Computed values

Sc2ZnGa [P4/mmm], In substituting for Ga, 1 in 8
functional: PBEsol
density of states N(E) averaged over approximately E_F ± 0.4 eV: 0.657 states/eV per atom

ScTeS [Cmcm], neutral O_i, 36-atom cell, from the pure elements
functional: r²SCAN
E_f: -2.2 eV